AlCuW (space group P3₁12) by BLYP (remark: doubtful: it includes the strain energy of another functional's geometry) -> E_f 0.19 eV atom⁻¹
WNb₂HfC₄ (space group Cm) by PET-OMat-S (machine-learned potential) -> E_f -0.49 eV atom⁻¹
Mg2Cd2HgS5 (space group Cm) by rSCAN (remark: doubtful: it includes the strain energy of another functional's geometry) -> E_f -1.02 eV atom⁻¹
Pt3Te8 (space group R-3) by OFR2 (remark: doubtful: it includes the strain energy of another functional's geometry) -> E_f -0.27 eV atom⁻¹
CuRh₃Sc₄ (space group P4/mmm) by HSE06 (remark: doubtful: it includes the strain energy of another functional's geometry) -> E_f -1.01 eV atom⁻¹
Ni₂CoSb (space group P4/mmm) by optB88-vdW (remark: doubtful: it includes the strain energy of another functional's geometry) -> E_f -0.02 eV atom⁻¹
HgMgSe₂ (space group Cm) by r2SCAN -> E_f -0.84 eV atom⁻¹
Ag3AsS4 (space group I-42m) by r²SCAN+D3(BJ)-ATM -> E_f -0.19 eV atom⁻¹
DyVO₄ (dysprosium orthovanadate) (space group I4₁/amd) by PBEsol -> E_f -3.00 eV atom⁻¹
CoNbSi (space group P6̄2m) by MACE-MPA-0 (machine-learned potential) -> E_f -0.66 eV atom⁻¹
ReW₃Se₄Te₄ (space group Imm2) by rVV10 -> E_f -0.14 eV atom⁻¹
AuMn₂C (space group R3̄m) by TM (remark: doubtful: it includes the strain energy of another functional's geometry) -> E_f -0.07 eV atom⁻¹
InTe (indium(II) telluride) (space group Pnnm) by HSE06 (remark: doubtful: it includes the strain energy of another functional's geometry) -> E_f -0.33 eV atom⁻¹; vs experimental value: InTe (I4/mcm): formation enthalpy = -17.2 kcal/mol, or -0.373 eV/atom (298 K)
WTi₂ZrC₄ (space group C2/m) by BEEF-vdW -> E_f -0.66 eV atom⁻¹
Ga₂IrSc (space group Cmcm) by PBEsol -> E_f -0.74 eV atom⁻¹
Sr4PSbICl (space group P2/m) by PBEsol -> E_f -1.50 eV atom⁻¹